CaMoO3 (Pnma) was studied in r2SCAN+U, where its shear modulus of elasticity equals 83 GPa and its modulus of elasticity in tension equals 216 GPa.
sulvanite Cu3NbTe4 (P-43m) was studied in r2SCAN+rVV10, where its shear modulus of elasticity equals 25 GPa and its modulus of elasticity in tension equals 62 GPa.
Within DFT-r2SCAN, the (0001) surface of Hf3N (P6322) is found to have an E_vac − E_F of 4.50 eV.
Within DFT-HSE06, CaFe3O5 (Cmcm) is found to have a calculated smallest valence-to-conduction band separation at the same k-point of 0.98 eV.